Calculated properties

a single Au adatom on 4% biaxially tensile-strained freestanding monolayer 2H-WS2 was studied in HSE06 hybrid DFT (remark: not checked against measurements), where its binding energy of the free neutral atom to the sheet (positive if bound) equals 0.40 eV.